DFT results

AlInSb2 (P-4m2) | DFT (r2SCAN) | D_calc: 4.98 g/cc | energy relative to the most stable decomposition products: 9 meV/atom | cohesive energy (E_coh): 3.01 eV per atom